First-principles data

Q: What does DFT-r2SCAN give for Cs₂LiYI₆ [Fm3̄m, No. 225]?
A: The cell volume per atom is 43.2 Å3/atom.

Q: What does DFT-r2SCAN give for B1 gallium(III) arsenide (using the GaP cell parameters)?
A: The incompressibility is 140 GPa.
Experimentally, unstrained GaAs (F-43m) has a bulk modulus of 76.9 GPa (extrapolated to 0 K).

Task: estimate the DFT (LDA) result for tetragonal BTO (under uniaxial strain of -1.2% in the [110] direction).
Answer: ΔE vs. the undeformed cell 1.716 meV per atom and uniaxial stress (+ tensile, − compressive) -3.610 GPa

Task: estimate the PET-OMat-S (machine-learned potential) result for Sc5Pt4Ga [P4/mmm].
Answer: Hill shear modulus 40.84 GPa, aggregate Young's modulus Y (VRH) 109.8 GPa, c11 161.7 GPa, c12 102.0 GPa, c13 99.48 GPa and c33 138.3 GPa

Task: estimate the PBEsol+D3(BJ) result for Ba₅Sb₂OSe [P4/mmm, No. 123].
Answer: conduction-band effective mass 0.16 m_e

Task: estimate the DFT-r2SCAN result for Ti₃Ru₃IrPt₂Sn₃ [Imm2, No. 44] (under uniaxial strain of +0.75% in the [100] direction).
Answer: unit-cell parameter a 4.185 Å, lattice parameter b 12.39 Å, cell parameter along the c axis 7.317 Å, crystal density 12.12 g/cm^3, ⟨dNN⟩ 2.739 Å and min. Ti–1NN distance 2.719 Å

Q: What does SevenNet-0 (machine-learned potential) give for Ni₉ZnP₂ [P4/mmm, No. 123]?
A: The cell volume per atom is 10.8 Å3/atom.

Q: What does DFT-r2SCAN give for SbAl₄PAs₄ [Imm2, No. 44]?
A: The d_max from Sb to its first coordination shell is 2.808 Å.